Simulation summary

4-layer stack of WSi2N4 in AbBcBbA BcCaCcB CaAbAaC AbBcBbA stacking, bottom-up stacking notation, uppercase anions | LDA (remark: not checked against measurements) | interlayer distance between the facing atomic planes of layers 1 and 2 from the bottom 2.999 Å | interlayer distance between the facing atomic planes of layers 2 and 3 from the bottom 2.998 Å | interlayer distance between the facing atomic planes of layers 3 and 4 from the bottom 2.999 Å
Pt(111) at a terrace loading of 0.9 O/nm², etch step *Pt + *O → PtO(g) (the Pt is an adatom, and takes O from the terrace), A = 1.07 nm² per surface cell | rev-vdW-DF2//r²SCAN+rVV10 (remark: not checked against measurements; its electronic state is in doubt; the open-shell product is less sure) | reaction energy including product desorption 3.55 eV | product desorption energy, starting from its lowest-energy adsorption mode found 3.91 eV
cassiterite (SnO2), substitutional yttrium on the tin site | HSE (remark: a lower state may be missing; not checked against measurements) | zero-phonon line (ZPL) for electron capture at q = 0 2.34 eV | Franck-Condon shift dFC for capture of an electron by a center of charge 0 1.30 eV | avg. phonon energy (e⁻ capture at q = 0) 48 meV | lower-bound Huang-Rhys factor for capture of an electron by the defect with charge 0 26.9 | configuration-coordinate crossing-point barrier for electron capture by the 0 charge state 0.21 eV | luminescence band maximum for radiative capture of an electron by the defect with charge 0 1.04 eV
amorphous SiO2 film surface with an areal OH density of 4.1/nm², benzaldehyde adsorbed, slab cell with a surface area of 1.45 nm² | transition-state theory on rev-vdW-DF2//r²SCAN+rVV10 (remark: not checked against measurements; one patch of a glass that a learned potential made; the slab has a lower form) | Arrhenius desorption activation energy of the intact molecule at 250 °C 1.15 eV | lg(k_des/s⁻¹), molecular desorption, T = 150 °C 4.7 | lg(k_des/s⁻¹), molecular desorption, T = 250 °C 7.4 | lg(k_des/s⁻¹), molecular desorption, T = 350 °C 9.2 | lg(k_des/s⁻¹), molecular desorption, T = 450 °C 10.4
clean (0001) surface of ruthenium, reaction [C6H6N]* + Ru(cymene)(chd) → [C6H6N]Ru(cymene)* + chd (Ru(cymene)(chd) = (1,3-cyclohexadiene)(p-cymene)ruthenium) at a full inhibitor layer of aniline (bound by aniline → C6H6N* + ½ H2; 1.9 per nm²), less one molecule per cell,, slab cell with a surface area of 1.57 nm² | r²SCAN+rVV10 (remark: not checked against measurements; from a constrained structure, not a true saddle) | apparent activation energy relative to the separated reactants -0.76 eV
amorphous In2O3, O atom (bonded to 4 In; 2.78 Å from the defect) at interstitial H (charge -1; as H on metal; nearest metals In at 1.9 Å, In at 1.9 Å, In at 2.6 Å, In at 2.6 Å and In at 3.8 Å) | LAK on r²SCAN geometries (remark: such values missed their lab check; a learned potential made the glass; usually not the lowest form at this charge) | ¹⁷O quadrupolar coupling constant C_Q -2.35 MHz
H3PO4-mediated Ga–N bond scission in the GaN model cluster Ga(OH)2(H2O)-NH2 in water, 3 additional explicit water molecules, 1 M etchant, pathway in which the metal first binds the incoming group | ωB97M-V/SMD//B3LYP-D4 (remark: this method missed its lab check; includes the metal's uptake of water; the metal may hold too few waters) | Gibbs free energy of the reactant complex relative to the separated reactants at 25 °C 1.5 kJ/mol | relative Gibbs free energy of TS1 (Ga-O bond forming and 2 H transfers, 25 °C, separated reactants set to zero) 21.8 kJ/mol | Gibbs free energy of the intermediate (bond intact, new non-water ligand on the metal) relative to the separated reactants at 25 °C -25.0 kJ/mol | G_rel(TS2) at 25 °C (Ga–N bond rupture, isolated reactants = 0) 25.3 kJ/mol | ΔGPC relative to isolated reactants (T = 25 °C) -27.1 kJ/mol
dissociative electron attachment to gas-phase YCl3(NH3) yielding YCl2(NH3)⁻ + Cl | CCSD(T)//ωB97X-D3(BJ) (remark: not checked against measurements) | thermodynamic threshold energy at 0 K 4.59 eV
amorphous 3:1:2 indium-gallium-zinc oxide, O atom (bonded to 2 In and 1 Zn; to 2 In and 2 Zn without the defect; 2.88 Å from the defect) at an O vacancy holding two H (charge 0; as two H on metals; the missing O was bonded to 2 In and 1 Ga; nearest metals In at 1.8 Å, Ga at 2.1 Å, In at 2.4 Å, Ga at 3.1 Å and Zn at 3.4 Å) | r²SCAN (remark: such values missed their lab check; a learned potential made the glass; includes a lasting rearrangement of the glass; the sign means little, as η is near 1) | ¹⁷O quadrupolar coupling constant C_Q 5.02 MHz | η (EFG) 0.90
thermal ALD of TiSi2 with TiCl4 precursor followed by Si3H8 co-reactant on TiSi2(021) (C49 phase, Si termination, a < c < b), doses: 10 Pa for 2 s then 100 Pa for 10 s, with 5 s purges | a mean-field microkinetic model on optB88-vdW//rev-vdW-DF2 (worse than guessing on published processes) (remark: this model missed its lab check; some by-products' volatility is assumed; self-limited growth) | net Si atom uptake per ALD cycle at 300 °C 0.42 atoms/nm² | net Ti atom uptake per ALD cycle at 300 °C 0.21 atoms/nm² | net Si atom uptake per ALD cycle at 400 °C 3.3 atoms/nm² | net Ti atom uptake per ALD cycle at 400 °C 1.6 atoms/nm²
baddeleyite-type HfO2, boron in an interstitial position, net charge +3 e | r²SCAN | atoms-in-molecules (AIM) charge of one oxygen atom 3.1 Å from the defect's center -1.33 e | atoms-in-molecules (AIM) charge of one hafnium atom 3.4 Å from the defect's center 2.65 e | O QTAIM charge (single atom, 3.4 Å from the defect centre, lower-valued of 2 site types there) -1.35 e | partial charge q from Bader analysis of one O atom 3.4 Å away from the defect center, the higher in signed value of 2 types there -1.28 e | atoms-in-molecules (AIM) charge of one oxygen atom 3.5 Å from the defect's center -1.34 e | 2-atom average of the Hf net atomic charge (Bader) at 3.5 Å from the defect center 2.67 e
the aqueous equilibrium [Cu(H2O)6]²⁺ + NH2OH ⇌ [Cu(NH2OH)(H2O)5]²⁺ + H2O, ligand, in any protonation state: hydroxylamine | ωB97M-V/SMD//B3LYP-D4 with no outer waters (remark: this method missed its lab check; the method's mean absolute error on like measurements is 8.1 log units) | log10 of the association constant at 25 °C 4.9 | ΔrG° at 25 °C -28.2 kJ/mol